DFT results

ωB97X-D3(BJ) run on gaseous Ru(C2H4)(CO)2⁻, doublet, anion of: dicarbonyl(ethylene)ruthenium finished: shortest central atom–ligand distance d(Ru–C) = 1.881 Å, largest Ru–C separation between centre and ligand = 2.136 Å, C–Ru–C angle = 102 deg, C-Ru-C2H4 angle = 129 degrees
ωB97X-D3(BJ) run on gaseous Ru(allyl)(cod), name: (allyl)(1,5-cyclooctadiene)ruthenium finished: shortest central atom–ligand distance d(Ru–C) = 2.144 Å, largest Ru–C separation between centre and ligand = 2.175 Å, allyl-Ru-cod angle = 178 degrees
ωB97X-D3(BJ) run on gaseous Ru(CO)3(N2)⁺, doublet, cation of: tricarbonyl(dinitrogen)ruthenium finished: shortest central atom–ligand distance d(Ru–C) = 1.921 Å, largest Ru–C separation between centre and ligand = 2.003 Å, central atom–ligand distance d(Ru–N) = 2.117 Å, narrowest C–Ru–C angle = 89 deg, maximum C-Ru-C angle = 178 deg, smallest carbon–ruthenium–nitrogen angle = 91 deg
ωB97X-D3(BJ) run on gaseous Ru(allyl)2(CO)⁻, doublet, anion of: bis(allyl)(carbonyl)ruthenium finished: shortest central atom–ligand distance d(Ru–C) = 1.865 Å, largest Ru–C separation between centre and ligand = 2.211 Å, C-Ru-allyl angle = 105 degrees, allyl-Ru-allyl angle = 150 degrees
ωB97X-D3(BJ) run on gaseous RuCpMe(CO)⁺, doublet, cation of: carbonyl(cyclopentadienyl)(methyl)ruthenium finished: shortest central atom–ligand distance d(Ru–C) = 1.928 Å, largest Ru–C separation between centre and ligand = 2.290 Å, C–Ru–C angle = 84 deg, minimum carbon–ruthenium–cyclopentadienyl angle = 121 deg, largest C–Ru–cyclopentadienyl angle = 127 deg
ωB97X-D3(BJ) run on gaseous Ru(cod)(CO)3, name: tricarbonyl(1,5-cyclooctadiene)ruthenium finished: shortest central atom–ligand distance d(Ru–C) = 1.887 Å, largest Ru–C separation between centre and ligand = 2.318 Å, narrowest C–Ru–C angle = 91 deg, maximum C-Ru-C angle = 105 deg, smallest C-Ru-cod angle = 115 degrees, largest C-Ru-cod angle = 130 degrees
PBE0-D3(BJ) run on gaseous RuCp(allyl)(CO) finished: shortest Ru-C bond length (center to ligand) = 1.845 Å, longest Ru–C distance from central atom to ligand = 2.246 Å, q(Ru) of the central atom, IAO = 0.64 e, q_Bader(Ru), central atom = 0.70 e
ωB97X-D3(BJ) run on gaseous Ru(PhEt)⁻, quartet, anion of: (ethylbenzene)ruthenium finished: shortest central atom–ligand distance d(Ru–C) = 2.215 Å, largest Ru–C separation between centre and ligand = 2.254 Å
ωB97X-D3(BJ) run on gaseous Ru(C2Me2)(CO)3⁺, doublet, cation of: (2-butyne)tricarbonylruthenium finished: shortest central atom–ligand distance d(Ru–C) = 1.938 Å, largest Ru–C separation between centre and ligand = 2.335 Å, narrowest C–Ru–C angle = 92 deg, maximum C-Ru-C angle = 177 deg, smallest C-Ru-C2Me2 angle = 88 degrees, largest C-Ru-C2Me2 angle = 180 degrees
ωB97X-D3(BJ) run on gaseous Ru(allyl)Br(CO)3⁺, doublet, cation of: (allyl)bromotricarbonylruthenium finished: shortest central atom–ligand distance d(Ru–C) = 1.981 Å, largest Ru–C separation between centre and ligand = 2.261 Å, Ru–Br distance = 2.395 Å, smallest bromine–ruthenium–carbon angle = 85 deg, maximum bond angle θ(Br-Ru-C) = 105 deg, Br-Ru-allyl angle = 137 degrees
ωB97X-D3(BJ) run on gaseous Ru(allyl)⁺, triplet, cation of: (allyl)ruthenium finished: shortest central atom–ligand distance d(Ru–C) = 2.097 Å, largest Ru–C separation between centre and ligand = 2.124 Å
ωB97X-D3(BJ) run on gaseous Ru(CO)4(thf)⁺, doublet, cation of: tetracarbonyl(tetrahydrofuran)ruthenium finished: shortest central atom–ligand distance d(Ru–C) = 1.909 Å, largest Ru–C separation between centre and ligand = 1.990 Å, central atom–ligand distance d(Ru–O) = 2.135 Å, narrowest C–Ru–C angle = 90 deg, maximum C-Ru-C angle = 169 deg, smallest carbon–ruthenium–oxygen angle = 88 deg
ωB97X-D3(BJ) run on gaseous Ru(CO)4(PF3)⁻, doublet, anion of: tetracarbonyl(trifluorophosphine)ruthenium finished: shortest central atom–ligand distance d(Ru–C) = 1.907 Å, largest Ru–C separation between centre and ligand = 2.186 Å, Ru–P distance = 2.199 Å, narrowest C–Ru–C angle = 85 deg, maximum C-Ru-C angle = 180 deg, smallest carbon–ruthenium–phosphorus angle = 87 deg
ωB97X-D3(BJ) run on gaseous Ru(allyl)Cl(CO)2⁺, doublet, cation of: (allyl)dicarbonylchlororuthenium finished: shortest central atom–ligand distance d(Ru–C) = 1.838 Å, largest Ru–C separation between centre and ligand = 2.232 Å, Ru–Cl distance = 2.211 Å, C–Ru–C angle = 91 deg, smallest carbon–ruthenium–chlorine angle = 95 deg, maximum bond angle θ(C-Ru-Cl) = 105 deg
PBE0-D3(BJ) run on gaseous Ru(MeCp)(dmpd), dmpd: 2,4-dimethylpentadienyl finished: shortest Ru-C bond length (center to ligand) = 2.147 Å, longest Ru–C distance from central atom to ligand = 2.233 Å, q(Ru) of the central atom, IAO = 0.66 e, q_Bader(Ru), central atom = 0.68 e
ωB97X-D3(BJ) run on gaseous Ru(CO)3(NCMe)⁺, doublet, cation of: (acetonitrile)tricarbonylruthenium finished: shortest central atom–ligand distance d(Ru–C) = 1.920 Å, largest Ru–C separation between centre and ligand = 1.996 Å, Ru–N distance = 2.088 Å, narrowest C–Ru–C angle = 90 deg, maximum C-Ru-C angle = 180 deg, smallest carbon–ruthenium–nitrogen angle = 90 deg
ωB97X-D3(BJ) run on gaseous RuCp(allyl)⁻, doublet, anion of: (allyl)(cyclopentadienyl)ruthenium finished: shortest central atom–ligand distance d(Ru–C) = 2.047 Å, largest Ru–C separation between centre and ligand = 2.294 Å, Cp-Ru-allyl angle = 158 degrees
ωB97X-D3(BJ) run on gaseous Ru(cod)⁺, doublet, cation of: (1,5-cyclooctadiene)ruthenium finished: shortest central atom–ligand distance d(Ru–C) = 2.075 Å, largest Ru–C separation between centre and ligand = 2.089 Å
ωB97X-D3(BJ) run on gaseous Ru(allyl)(CO)⁻, singlet, anion of: (allyl)(carbonyl)ruthenium (remark: a ground state's spin is unsure) finished: shortest central atom–ligand distance d(Ru–C) = 1.814 Å, largest Ru–C separation between centre and ligand = 2.207 Å, C-Ru-allyl angle = 123 degrees
ωB97X-D3(BJ) run on gaseous Ru(CO)4(PMe3)⁺, doublet, cation of: tetracarbonyl(trimethylphosphine)ruthenium finished: shortest central atom–ligand distance d(Ru–C) = 1.943 Å, largest Ru–C separation between centre and ligand = 1.991 Å, Ru–P distance = 2.363 Å, narrowest C–Ru–C angle = 91 deg, maximum C-Ru-C angle = 166 deg, smallest carbon–ruthenium–phosphorus angle = 88 deg